With at 0 K, r²SCAN+rVV10, we obtain for TlBiP2S6 (P21, no. 4) a largest linear electro-optic coefficient at constant strain of 22.18 pm/V, a n³r^S in the optimum orientation of 433.6 pm/V and a maximum clamped n³r/ε (ε along the applied field) of 15.01 pm/V.